At the DFT (LDA) level, Al₆C₃Te₂S (C2) (remark: doubtful: it includes the strain energy of another functional's geometry) shows an energy of mixing from Al2CS and Al2CTe in the P-4m2 structure of 30.06 meV/atom.